DFT results

When layered perovskite distrontium ruthenate (space group I4/mmm) is calculated with PBEsol+DMFT, the largest long-lived d-shell local moment in the paramagnetic state is 0.844 Bohr magnetons, the largest unscreened (instantaneous) d-shell local moment is 1.735 Bohr magnetons and the QP mass enhancement is 1.941.

We ran PBEsol+DMFT on vanadium replacing W (site 2 of 3) in Ta$_3$W$_3$C$_2$N$_4$ (space group P3m1) (doped with 8.33% vanadium) and found that its largest long-lived d-shell local moment in the paramagnetic state is 0.059 Bohr magnetons and its largest unscreened (instantaneous) d-shell local moment is 1.681 Bohr magnetons.